Computed values

r2SCAN gives KBaPO₄ (Pnma, #62) a lattice contribution to the thermal conductivity along a at 300 K (Boltzmann transport, r2SCAN functional) of 1.24 W m-1 K-1, a lattice contribution to the thermal conductivity along b at 300 K (Boltzmann transport, r2SCAN meta-GGA) of 1.22 W m-1 K-1, a κL along c at 300 K (r2SCAN-BTE) of 1.08 W m-1 K-1, a r2SCAN BTE mean free path Λ50 at 50% thermal conductivity accumulation at 300 K of 8.9 nm, an isotopically pure average lattice thermal conductivity at 300 K (r2SCAN, BTE) of 1.18 W m-1 K-1 and a four-phonon scattering fraction for heat-carrying modes at 300 K from the Boltzmann transport equation with r2SCAN of 17.0 %. r2SCAN predicts that SmAlO3 (Pnma) has a lattice contribution to the thermal conductivity along a at 300 K (Boltzmann transport, r2SCAN functional) of 8.46 W m-1 K-1, a lattice contribution to the thermal conductivity along b at 300 K (Boltzmann transport, r2SCAN meta-GGA) of 7.61 W m-1 K-1, a κL along c at 300 K (r2SCAN-BTE) of 9.84 W m-1 K-1, a r2SCAN BTE mean free path Λ50 at 50% thermal conductivity accumulation at 300 K of 57.2 nm, an isotopically pure average lattice thermal conductivity at 300 K (r2SCAN, BTE) of 8.75 W m-1 K-1 and a four-phonon scattering fraction for heat-carrying modes at 300 K from the Boltzmann transport equation with r2SCAN of 6.2 %. r2SCAN predicts that LuAuO₂ (R-3m, #166) has a lattice contribution to the thermal conductivity along a at 300 K (Boltzmann transport, r2SCAN functional) of 8.86 W m-1 K-1, a lattice contribution to the thermal conductivity along b at 300 K (Boltzmann transport, r2SCAN meta-GGA) of 8.86 W m-1 K-1, a κL along c at 300 K (r2SCAN-BTE) of 7.08 W m-1 K-1, a r2SCAN BTE mean free path Λ50 at 50% thermal conductivity accumulation at 300 K of 33.9 nm, an isotopically pure average lattice thermal conductivity at 300 K (r2SCAN, BTE) of 8.27 W m-1 K-1 and a four-phonon scattering fraction for heat-carrying modes at 300 K from the Boltzmann transport equation with r2SCAN of 20.6 %. r2SCAN predicts that LuSe2 (C2/m) has a lattice contribution to the thermal conductivity along a at 300 K (Boltzmann transport, r2SCAN functional) of 1.71 W m-1 K-1, a lattice contribution to the thermal conductivity along b at 300 K (Boltzmann transport, r2SCAN meta-GGA) of 5.59 W m-1 K-1, a κL along c at 300 K (r2SCAN-BTE) of 5.14 W m-1 K-1, a r2SCAN BTE mean free path Λ50 at 50% thermal conductivity accumulation at 300 K of 26.6 nm, an isotopically pure average lattice thermal conductivity at 300 K (r2SCAN, BTE) of 4.20 W m-1 K-1 and a four-phonon scattering fraction for heat-carrying modes at 300 K from the Boltzmann transport equation with r2SCAN of 13.0 %. r2SCAN gives AgCd₃InS₅ (P1, #1) a lattice contribution to the thermal conductivity along a at 300 K (Boltzmann transport, r2SCAN functional) of 2.58 W m-1 K-1, a lattice contribution to the thermal conductivity along b at 300 K (Boltzmann transport, r2SCAN meta-GGA) of 2.21 W m-1 K-1, a κL along c at 300 K (r2SCAN-BTE) of 2.21 W m-1 K-1, a r2SCAN BTE mean free path Λ50 at 50% thermal conductivity accumulation at 300 K of 89.1 nm, an isotopically pure average lattice thermal conductivity at 300 K (r2SCAN, BTE) of 2.35 W m-1 K-1 and a four-phonon scattering fraction for heat-carrying modes at 300 K from the Boltzmann transport equation with r2SCAN of 28.2 %. r2SCAN predicts that TiGeO₄ (Cmmm, #65) has a lattice contribution to the thermal conductivity along a at 300 K (Boltzmann transport, r2SCAN functional) of 12.90 W m-1 K-1, a lattice contribution to the thermal conductivity along b at 300 K (Boltzmann transport, r2SCAN meta-GGA) of 16.59 W m-1 K-1, a κL along c at 300 K (r2SCAN-BTE) of 27.57 W m-1 K-1, a r2SCAN BTE mean free path Λ50 at 50% thermal conductivity accumulation at 300 K of 23.3 nm, an isotopically pure average lattice thermal conductivity at 300 K (r2SCAN, BTE) of 19.32 W m-1 K-1 and a four-phonon scattering fraction for heat-carrying modes at 300 K from the Boltzmann transport equation with r2SCAN of 6.3 %. r2SCAN predicts that Ba2Sc2O5 (Pbam) has a lattice contribution to the thermal conductivity along a at 300 K (Boltzmann transport, r2SCAN functional) of 4.76 W m-1 K-1, a lattice contribution to the thermal conductivity along b at 300 K (Boltzmann transport, r2SCAN meta-GGA) of 3.84 W m-1 K-1, a κL along c at 300 K (r2SCAN-BTE) of 3.95 W m-1 K-1, a r2SCAN BTE mean free path Λ50 at 50% thermal conductivity accumulation at 300 K of 26.9 nm, an isotopically pure average lattice thermal conductivity at 300 K (r2SCAN, BTE) of 4.19 W m-1 K-1 and a four-phonon scattering fraction for heat-carrying modes at 300 K from the Boltzmann transport equation with r2SCAN of 5.2 %. r2SCAN gives Ag₂ZnSnS₄ (I-42m, #121) a lattice contribution to the thermal conductivity along a at 300 K (Boltzmann transport, r2SCAN functional) of 1.60 W m-1 K-1, a lattice contribution to the thermal conductivity along b at 300 K (Boltzmann transport, r2SCAN meta-GGA) of 1.60 W m-1 K-1, a κL along c at 300 K (r2SCAN-BTE) of 0.87 W m-1 K-1, a r2SCAN BTE mean free path Λ50 at 50% thermal conductivity accumulation at 300 K of 7.4 nm, an isotopically pure average lattice thermal conductivity at 300 K (r2SCAN, BTE) of 1.37 W m-1 K-1 and a four-phonon scattering fraction for heat-carrying modes at 300 K from the Boltzmann transport equation with r2SCAN of 30.9 %. r2SCAN gives Cu₂GeO₃ (Cmc2₁, #36) a lattice contribution to the thermal conductivity along a at 300 K (Boltzmann transport, r2SCAN functional) of 2.75 W m-1 K-1, a lattice contribution to the thermal conductivity along b at 300 K (Boltzmann transport, r2SCAN meta-GGA) of 1.87 W m-1 K-1, a κL along c at 300 K (r2SCAN-BTE) of 1.68 W m-1 K-1, a r2SCAN BTE mean free path Λ50 at 50% thermal conductivity accumulation at 300 K of 5.6 nm, an isotopically pure average lattice thermal conductivity at 300 K (r2SCAN, BTE) of 2.11 W m-1 K-1 and a four-phonon scattering fraction for heat-carrying modes at 300 K from the Boltzmann transport equation with r2SCAN of 21.8 %. r2SCAN predicts that Cs2TcF6 (P-3m1) (remark: without scattering by spins) has a lattice contribution to the thermal conductivity along a at 300 K (Boltzmann transport, r2SCAN functional) of 1.13 W m-1 K-1, a lattice contribution to the thermal conductivity along b at 300 K (Boltzmann transport, r2SCAN meta-GGA) of 1.13 W m-1 K-1, a κL along c at 300 K (r2SCAN-BTE) of 0.81 W m-1 K-1, an isotopically pure average lattice thermal conductivity at 300 K (r2SCAN, BTE) of 1.02 W m-1 K-1 and a r2SCAN-BTE phonon thermal conductivity at 300 K, maximised over all directions of 1.13 W m-1 K-1. r2SCAN gives hexagonal antiperovskite Ba₃BiN a lattice contribution to the thermal conductivity along a at 300 K (Boltzmann transport, r2SCAN functional) of 0.71 W m-1 K-1, a lattice contribution to the thermal conductivity along b at 300 K (Boltzmann transport, r2SCAN meta-GGA) of 0.71 W m-1 K-1, a κL along c at 300 K (r2SCAN-BTE) of 2.36 W m-1 K-1, a r2SCAN BTE mean free path Λ50 at 50% thermal conductivity accumulation at 300 K of 6.7 nm, an isotopically pure average lattice thermal conductivity at 300 K (r2SCAN, BTE) of 1.26 W m-1 K-1 and a four-phonon scattering fraction for heat-carrying modes at 300 K from the Boltzmann transport equation with r2SCAN of 15.8 %. r²SCAN+rVV10 predicts that Cd3BeTe4 (P-43m) has a lattice contribution to the thermal conductivity along a at 300 K (Boltzmann transport, r2SCAN functional) of 4.47 W m-1 K-1, a lattice contribution to the thermal conductivity along b at 300 K (Boltzmann transport, r2SCAN meta-GGA) of 4.47 W m-1 K-1, a κL along c at 300 K (r2SCAN-BTE) of 4.47 W m-1 K-1, a r2SCAN BTE mean free path Λ50 at 50% thermal conductivity accumulation at 300 K of 67.6 nm, an isotopically pure average lattice thermal conductivity at 300 K (r2SCAN, BTE) of 4.55 W m-1 K-1 and a four-phonon scattering fraction for heat-carrying modes at 300 K from the Boltzmann transport equation with r2SCAN of 21.8 %. r2SCAN predicts that BiInS₂ (P2₁/m, #11) (remark: without scattering by electrons) has a lattice contribution to the thermal conductivity along a at 300 K (Boltzmann transport, r2SCAN functional) of 1.60 W m-1 K-1, a lattice contribution to the thermal conductivity along b at 300 K (Boltzmann transport, r2SCAN meta-GGA) of 2.53 W m-1 K-1, a κL along c at 300 K (r2SCAN-BTE) of 1.72 W m-1 K-1, an isotopically pure average lattice thermal conductivity at 300 K (r2SCAN, BTE) of 1.96 W m-1 K-1 and a r2SCAN-BTE phonon thermal conductivity at 300 K, maximised over all directions of 2.53 W m-1 K-1. r2SCAN gives PbTi₂O₆ (C2/m, #12) a lattice contribution to the thermal conductivity along a at 300 K (Boltzmann transport, r2SCAN functional) of 4.93 W m-1 K-1, a lattice contribution to the thermal conductivity along b at 300 K (Boltzmann transport, r2SCAN meta-GGA) of 7.17 W m-1 K-1, a κL along c at 300 K (r2SCAN-BTE) of 5.17 W m-1 K-1, a r2SCAN BTE mean free path Λ50 at 50% thermal conductivity accumulation at 300 K of 22.1 nm, an isotopically pure average lattice thermal conductivity at 300 K (r2SCAN, BTE) of 5.73 W m-1 K-1 and a four-phonon scattering fraction for heat-carrying modes at 300 K from the Boltzmann transport equation with r2SCAN of 6.0 %. r2SCAN predicts that CuAl₂Se₃I (Cm, #8) has a lattice contribution to the thermal conductivity along a at 300 K (Boltzmann transport, r2SCAN functional) of 3.71 W m-1 K-1, a lattice contribution to the thermal conductivity along b at 300 K (Boltzmann transport, r2SCAN meta-GGA) of 6.47 W m-1 K-1, a κL along c at 300 K (r2SCAN-BTE) of 3.05 W m-1 K-1, a r2SCAN BTE mean free path Λ50 at 50% thermal conductivity accumulation at 300 K of 65.0 nm, an isotopically pure average lattice thermal conductivity at 300 K (r2SCAN, BTE) of 4.42 W m-1 K-1 and a four-phonon scattering fraction for heat-carrying modes at 300 K from the Boltzmann transport equation with r2SCAN of 13.5 %. r²SCAN+rVV10 gives HgCd4Te5 (R3m) a lattice contribution to the thermal conductivity along a at 300 K (Boltzmann transport, r2SCAN functional) of 1.53 W m-1 K-1, a lattice contribution to the thermal conductivity along b at 300 K (Boltzmann transport, r2SCAN meta-GGA) of 1.53 W m-1 K-1, a κL along c at 300 K (r2SCAN-BTE) of 1.03 W m-1 K-1, a r2SCAN BTE mean free path Λ50 at 50% thermal conductivity accumulation at 300 K of 25.6 nm, an isotopically pure average lattice thermal conductivity at 300 K (r2SCAN, BTE) of 1.37 W m-1 K-1 and a four-phonon scattering fraction for heat-carrying modes at 300 K from the Boltzmann transport equation with r2SCAN of 38.1 %. r2SCAN predicts that cristobalite-like BPO₄ has a lattice contribution to the thermal conductivity along a at 300 K (Boltzmann transport, r2SCAN functional) of 54.68 W m-1 K-1, a lattice contribution to the thermal conductivity along b at 300 K (Boltzmann transport, r2SCAN meta-GGA) of 54.68 W m-1 K-1, a κL along c at 300 K (r2SCAN-BTE) of 47.39 W m-1 K-1, a r2SCAN BTE mean free path Λ50 at 50% thermal conductivity accumulation at 300 K of 49.3 nm, an isotopically pure average lattice thermal conductivity at 300 K (r2SCAN, BTE) of 52.50 W m-1 K-1 and a four-phonon scattering fraction for heat-carrying modes at 300 K from the Boltzmann transport equation with r2SCAN of 9.1 %. r²SCAN+rVV10 gives CdInSbSe (R3m, #160) a lattice contribution to the thermal conductivity along a at 300 K (Boltzmann transport, r2SCAN functional) of 5.96 W m-1 K-1, a lattice contribution to the thermal conductivity along b at 300 K (Boltzmann transport, r2SCAN meta-GGA) of 5.96 W m-1 K-1, a κL along c at 300 K (r2SCAN-BTE) of 5.64 W m-1 K-1, a r2SCAN BTE mean free path Λ50 at 50% thermal conductivity accumulation at 300 K of 109.8 nm, an isotopically pure average lattice thermal conductivity at 300 K (r2SCAN, BTE) of 5.91 W m-1 K-1 and a four-phonon scattering fraction for heat-carrying modes at 300 K from the Boltzmann transport equation with r2SCAN of 25.0 %. r²SCAN+rVV10 predicts that Ga₄P₃N (Amm2, #38) (remark: without scattering by electrons) has a lattice contribution to the thermal conductivity along a at 300 K (Boltzmann transport, r2SCAN functional) of 17.61 W m-1 K-1, a lattice contribution to the thermal conductivity along b at 300 K (Boltzmann transport, r2SCAN meta-GGA) of 25.78 W m-1 K-1, a κL along c at 300 K (r2SCAN-BTE) of 20.51 W m-1 K-1, an isotopically pure average lattice thermal conductivity at 300 K (r2SCAN, BTE) of 21.81 W m-1 K-1 and a r2SCAN-BTE phonon thermal conductivity at 300 K, maximised over all directions of 25.78 W m-1 K-1. r²SCAN+rVV10 gives CdGa₄Sb₄S (R3m, #160) a lattice contribution to the thermal conductivity along a at 300 K (Boltzmann transport, r2SCAN functional) of 14.31 W m-1 K-1, a lattice contribution to the thermal conductivity along b at 300 K (Boltzmann transport, r2SCAN meta-GGA) of 14.31 W m-1 K-1, a κL along c at 300 K (r2SCAN-BTE) of 9.49 W m-1 K-1, a r2SCAN BTE mean free path Λ50 at 50% thermal conductivity accumulation at 300 K of 153.9 nm, an isotopically pure average lattice thermal conductivity at 300 K (r2SCAN, BTE) of 12.92 W m-1 K-1 and a four-phonon scattering fraction for heat-carrying modes at 300 K from the Boltzmann transport equation with r2SCAN of 17.1 %. r2SCAN gives Ba₃CdTa₂O₉ (P-3m1, #164) a lattice contribution to the thermal conductivity along a at 300 K (Boltzmann transport, r2SCAN functional) of 2.65 W m-1 K-1, a lattice contribution to the thermal conductivity along b at 300 K (Boltzmann transport, r2SCAN meta-GGA) of 2.65 W m-1 K-1, a κL along c at 300 K (r2SCAN-BTE) of 1.77 W m-1 K-1, a r2SCAN BTE mean free path Λ50 at 50% thermal conductivity accumulation at 300 K of 2.5 nm, an isotopically pure average lattice thermal conductivity at 300 K (r2SCAN, BTE) of 2.36 W m-1 K-1 and a four-phonon scattering fraction for heat-carrying modes at 300 K from the Boltzmann transport equation with r2SCAN of 21.0 %. r²SCAN+rVV10 predicts that ordered Mg₀.₅Zn₀.₅Te₀.₅Se₀.₅ (R3m, #160) has a lattice contribution to the thermal conductivity along a at 300 K (Boltzmann transport, r2SCAN functional) of 14.99 W m-1 K-1, a lattice contribution to the thermal conductivity along b at 300 K (Boltzmann transport, r2SCAN meta-GGA) of 14.99 W m-1 K-1, a κL along c at 300 K (r2SCAN-BTE) of 11.01 W m-1 K-1, a r2SCAN BTE mean free path Λ50 at 50% thermal conductivity accumulation at 300 K of 110.3 nm, an isotopically pure average lattice thermal conductivity at 300 K (r2SCAN, BTE) of 14.31 W m-1 K-1 and a four-phonon scattering fraction for heat-carrying modes at 300 K from the Boltzmann transport equation with r2SCAN of 15.7 %. r²SCAN+rVV10 gives CrSbS₃ (Pnma, #62) (remark: without scattering by spins) a lattice contribution to the thermal conductivity along a at 300 K (Boltzmann transport, r2SCAN functional) of 2.03 W m-1 K-1, a lattice contribution to the thermal conductivity along b at 300 K (Boltzmann transport, r2SCAN meta-GGA) of 7.67 W m-1 K-1, a κL along c at 300 K (r2SCAN-BTE) of 1.57 W m-1 K-1, an isotopically pure average lattice thermal conductivity at 300 K (r2SCAN, BTE) of 3.80 W m-1 K-1 and a r2SCAN-BTE phonon thermal conductivity at 300 K, maximised over all directions of 7.67 W m-1 K-1. r2SCAN gives chalcopyrite LiAlTe₂ a lattice contribution to the thermal conductivity along a at 300 K (Boltzmann transport, r2SCAN functional) of 6.38 W m-1 K-1, a lattice contribution to the thermal conductivity along b at 300 K (Boltzmann transport, r2SCAN meta-GGA) of 6.38 W m-1 K-1, a κL along c at 300 K (r2SCAN-BTE) of 8.62 W m-1 K-1, a r2SCAN BTE mean free path Λ50 at 50% thermal conductivity accumulation at 300 K of 113.7 nm, an isotopically pure average lattice thermal conductivity at 300 K (r2SCAN, BTE) of 7.44 W m-1 K-1 and a four-phonon scattering fraction for heat-carrying modes at 300 K from the Boltzmann transport equation with r2SCAN of 14.0 %. r2SCAN gives zinc-blende TlP (remark: without scattering by electrons; metallic, and in good metals electrons carry most of the heat; the lattice part leaves out scattering by electrons, so may be too high) a lattice contribution to the thermal conductivity along a at 300 K (Boltzmann transport, r2SCAN functional) of 21.59 W m-1 K-1, a lattice contribution to the thermal conductivity along b at 300 K (Boltzmann transport, r2SCAN meta-GGA) of 21.59 W m-1 K-1, a κL along c at 300 K (r2SCAN-BTE) of 21.59 W m-1 K-1, an isotopically pure average lattice thermal conductivity at 300 K (r2SCAN, BTE) of 21.78 W m-1 K-1 and a r2SCAN-BTE phonon thermal conductivity at 300 K, maximised over all directions of 21.59 W m-1 K-1. r2SCAN predicts that ordered CdSn₀.₅Si₀.₅P₂ (I-4, #82) has a lattice contribution to the thermal conductivity along a at 300 K (Boltzmann transport, r2SCAN functional) of 12.32 W m-1 K-1, a lattice contribution to the thermal conductivity along b at 300 K (Boltzmann transport, r2SCAN meta-GGA) of 12.32 W m-1 K-1, a κL along c at 300 K (r2SCAN-BTE) of 10.94 W m-1 K-1, a r2SCAN BTE mean free path Λ50 at 50% thermal conductivity accumulation at 300 K of 385.9 nm, an isotopically pure average lattice thermal conductivity at 300 K (r2SCAN, BTE) of 12.20 W m-1 K-1 and a four-phonon scattering fraction for heat-carrying modes at 300 K from the Boltzmann transport equation with r2SCAN of 13.0 %. r2SCAN gives Cu₂HgGeSeS₃ (Cm, #8) a lattice contribution to the thermal conductivity along a at 300 K (Boltzmann transport, r2SCAN functional) of 1.79 W m-1 K-1, a lattice contribution to the thermal conductivity along b at 300 K (Boltzmann transport, r2SCAN meta-GGA) of 1.62 W m-1 K-1, a κL along c at 300 K (r2SCAN-BTE) of 1.25 W m-1 K-1, a r2SCAN BTE mean free path Λ50 at 50% thermal conductivity accumulation at 300 K of 50.1 nm, an isotopically pure average lattice thermal conductivity at 300 K (r2SCAN, BTE) of 1.50 W m-1 K-1 and a four-phonon scattering fraction for heat-carrying modes at 300 K from the Boltzmann transport equation with r2SCAN of 25.8 %. r²SCAN+rVV10 gives ordered GeTe₀.₈₇₅S₀.₁₂₅ (R3m, #160) a lattice contribution to the thermal conductivity along a at 300 K (Boltzmann transport, r2SCAN functional) of 2.13 W m-1 K-1, a lattice contribution to the thermal conductivity along b at 300 K (Boltzmann transport, r2SCAN meta-GGA) of 2.13 W m-1 K-1, a κL along c at 300 K (r2SCAN-BTE) of 1.37 W m-1 K-1, a r2SCAN BTE mean free path Λ50 at 50% thermal conductivity accumulation at 300 K of 16.5 nm, an isotopically pure average lattice thermal conductivity at 300 K (r2SCAN, BTE) of 1.90 W m-1 K-1 and a four-phonon scattering fraction for heat-carrying modes at 300 K from the Boltzmann transport equation with r2SCAN of 9.6 %. r²SCAN+rVV10 predicts that ordered CdSe₀.₅S₀.₅ (R3m, #160) has a lattice contribution to the thermal conductivity along a at 300 K (Boltzmann transport, r2SCAN functional) of 5.94 W m-1 K-1, a lattice contribution to the thermal conductivity along b at 300 K (Boltzmann transport, r2SCAN meta-GGA) of 5.94 W m-1 K-1, a κL along c at 300 K (r2SCAN-BTE) of 6.01 W m-1 K-1, a r2SCAN BTE mean free path Λ50 at 50% thermal conductivity accumulation at 300 K of 96.8 nm, an isotopically pure average lattice thermal conductivity at 300 K (r2SCAN, BTE) of 6.09 W m-1 K-1 and a four-phonon scattering fraction for heat-carrying modes at 300 K from the Boltzmann transport equation with r2SCAN of 42.0 %. r2SCAN predicts that Ba8In8O19 (Cm) has a lattice contribution to the thermal conductivity along a at 300 K (Boltzmann transport, r2SCAN functional) of 1.96 W m-1 K-1, a lattice contribution to the thermal conductivity along b at 300 K (Boltzmann transport, r2SCAN meta-GGA) of 1.69 W m-1 K-1, a κL along c at 300 K (r2SCAN-BTE) of 2.05 W m-1 K-1, a r2SCAN BTE mean free path Λ50 at 50% thermal conductivity accumulation at 300 K of 37.5 nm, an isotopically pure average lattice thermal conductivity at 300 K (r2SCAN, BTE) of 1.90 W m-1 K-1 and a four-phonon scattering fraction for heat-carrying modes at 300 K from the Boltzmann transport equation with r2SCAN of 9.2 %. r2SCAN predicts that Cs₂Ti₂O₅ (C2/m, #12) has a lattice contribution to the thermal conductivity along a at 300 K (Boltzmann transport, r2SCAN functional) of 2.80 W m-1 K-1, a lattice contribution to the thermal conductivity along b at 300 K (Boltzmann transport, r2SCAN meta-GGA) of 3.44 W m-1 K-1, a κL along c at 300 K (r2SCAN-BTE) of 1.44 W m-1 K-1, a r2SCAN BTE mean free path Λ50 at 50% thermal conductivity accumulation at 300 K of 5.0 nm, an isotopically pure average lattice thermal conductivity at 300 K (r2SCAN, BTE) of 2.53 W m-1 K-1 and a four-phonon scattering fraction for heat-carrying modes at 300 K from the Boltzmann transport equation with r2SCAN of 13.0 %. r2SCAN gives Mg₂ZnBN₃ (P6₃/mmc, #194) a lattice contribution to the thermal conductivity along a at 300 K (Boltzmann transport, r2SCAN functional) of 38.89 W m-1 K-1, a lattice contribution to the thermal conductivity along b at 300 K (Boltzmann transport, r2SCAN meta-GGA) of 38.89 W m-1 K-1, a κL along c at 300 K (r2SCAN-BTE) of 17.55 W m-1 K-1, a r2SCAN BTE mean free path Λ50 at 50% thermal conductivity accumulation at 300 K of 47.4 nm, an isotopically pure average lattice thermal conductivity at 300 K (r2SCAN, BTE) of 34.54 W m-1 K-1 and a four-phonon scattering fraction for heat-carrying modes at 300 K from the Boltzmann transport equation with r2SCAN of 7.9 %.